DFT results

Calculations on ZrTi3VN5 (space group I4mm) with MACE-MPA-0 (machine-learned potential) yield a minimum optical phonon frequency ω_min at the Γ point (imaginary modes negative) of 103.1 1/cm.
With GGA-PBE, we obtain for the (110) FeCo2Pd surface (space group No. 99) (5.6 Å film) a total magnetic moment per atom of 1.71 μB/atom.
Calculations on the (10-10) WTiN2 surface (space group No. 164) (9.9 Å film) with RPBE yield a theoretical E_g of 0.00 eV.
With PBE+D3(BJ), we obtain for a Br-on-S substitution in 2H-tantalum disulphide (space group No. 194) (1 in 16) an electronic DOS in a window of about ±0.4 eV centered on the Fermi energy of 0.521 states/eV per atom.
Calculations on the (11-20) surface of InAlBi2 (space group R-3m) (4.3 Å film) with GGA-PBE yield a γ_surf of 0.29 J/m².
With r²SCAN, we obtain for B substituting for N (next to 1 Hf and 5 Ti) in TiHfCN (space group P4mm) (1 in 8) a ΔE_sub of 2.62 eV.
Calculations on a neutral Cd interstitial in CdSnAs2 (space group R-3m) (28-atom cell, from the pure elements) with SevenNet-l3i5 (machine-learned potential) yield a formation enthalpy of 0.48 eV.
With GGA-PBEsol, we obtain for the (110) cubic cadmium monosulfide surface (space group No. 216) (10.5 Å film) (remark: doubtful: it includes the strain energy of another functional's geometry) a γ_surf of 0.43 J/m².
Calculations on a sheet of GeAsSe (space group Pnna) (1 layer) with PBE+D3(BJ) yield an E_form of -0.05 eV per atom.
Calculations on Nb2ZrTiO8 (space group I4/mmm) with WC (remark: doubtful: it includes the strain energy of another functional's geometry) yield a formation energy referenced to the P4/mmm phases of NbZrO4 and NbTiO4 of 2.955 meV atom⁻¹.
With GGA-PBEsol, we obtain for GeSc2S4 (space group No. 119) a cell volume per atom of 19.9 Å^3/atom.
Calculations on the neutral Mo vacancy in MoRu3 (space group No. 194) (24-atom cell, Mo-rich) with DFT-LDA yield a formation enthalpy of 3.69 eV.
Calculations on scandium orthoaluminate (space group No. 74) with mBJ yield a conduction-band effective mass of 2.10 m_e.
With PBE+D3, we obtain for the (010) Ga2AlP3 surface (space group No. 44) (11.7 Å film) an electron affinity χ of 4.30 eV.
With GGA-PBE, we obtain for CoNiSi4 (space group No. 2) an electronic DOS in a window of about ±0.4 eV centered on the Fermi energy of 0.185 states/eV per atom.
Calculations on the (100) CoPdGe2 surface (space group No. 4) (9.5 Å film) with GGA-PBE yield an electronic DOS in a window of about ±0.2 eV centered on the Fermi energy of 0.728 states/eV per atom.
With GGA-PBEsol, we obtain for the (110) surface of Li2AgSn (space group F-43m) (4.7 Å film) (remark: doubtful: it includes the strain energy of another functional's geometry) a γ_surf of 0.73 J/m².
With PET-MAD-S 1.6 (machine-learned potential), we obtain for Zn4CdS4Se (space group Cm) a cell volume per atom of 21.2 Å^3/atom.
Calculations on Pb3SSeTe (space group P3m1) with GGA-PBE (remark: without LO-TO splitting) yield a top zone-centre optical mode of 181 1/cm.
Calculations on a neutral native Ag interstitial in Li3Ag3Cl5Br (space group No. 156) (36-atom cell) with GGA-PBEsol yield a theoretical widest DOS gap near the Fermi level E_F of 0.960 eV and a theoretical HOMO-LUMO energy gap ΔE_HL of 0.000 eV.
Calculations on the (11-20) ordered In0.5Ga0.5Te surface (space group No. 166) (8.5 Å film) with GGA-PBEsol yield an electronic DOS in a window of about ±0.2 eV centered on the Fermi energy of 0.386 states/eV per atom.
Calculations on a sheet of SnGeSeTe (space group Pmc21) (3 layers) with DFT-LDA (remark: doubtful) yield an ionisation energy of 4.60 eV.
Calculations on CuPt-type In0.5Al0.5P with GGA-PBEsol (remark: doubtful: it includes the strain energy of another functional's geometry) yield an E_form of -0.36 eV per atom.
With WC, we obtain for the (010) ordered Ga0.75Al0.25N surface (space group No. 8) (4.8 Å film) an ionisation energy of 5.50 eV.